Simulation summary

1. LiNiN (Pmc21): HSE06 theoretical least direct gap 2.46 eV
2. Na2CaHfS4 (P2/m): HSE06 theoretical least direct gap 2.19 eV, theoretical band gap with spin-orbit coupling 2.18 eV, theoretical least direct gap with spin-orbit coupling 2.18 eV
3. monoclinic Rb2CdP2Se6 (P21/c): HSE06 theoretical least direct gap 2.96 eV, theoretical band gap with spin-orbit coupling 2.82 eV [expt.: optical gap 2.66 eV (monoclinic, single crystal, single-crystal transmission)]
4. tetragonal CaTaWO6 (P42nm): HSE06 theoretical least direct gap 1.51 eV
5. tetragonal Rb2IrBr5Cl (I4mm): HSE06 theoretical least direct gap 0.98 eV
6. triclinic Mn5V(PO4)6 (P1): HSE06 theoretical least direct gap 2.19 eV
7. monoclinic Pb5Cu(SeO3)4Cl4 (C2/c): r²SCAN theoretical least direct gap 1.28 eV, theoretical band gap with spin-orbit coupling 1.26 eV
8. tetragonal Ba2Ca2BiSbS (I4mm): HSE06 theoretical least direct gap 1.02 eV, theoretical band gap with spin-orbit coupling 0.56 eV, theoretical least direct gap with spin-orbit coupling 0.56 eV